{"formula": "Bi diffusion along the Cu(111)/Ti-terminated TiN(111) coincidence interface", "case": "4:3 surface unit cells, twist angle 30°, in-plane strain in TiN of -2.4% and -2.4%", "xc": "DFT-r2SCAN", "remark": "this method missed its lab check; an idealized interface", "segregation energy from its most stable site in bulk Cu (negative if bound) [eV]": -0.40}
{"formula": "Pd GB diffusion in fcc Cu (along the Σ3(111)[1-10] STGB)", "xc": "RPBE", "remark": "the same calculation in r2SCAN missed its lab check", "segregation energy from its most stable site in bulk Cu (negative if bound) [eV]": 0.00}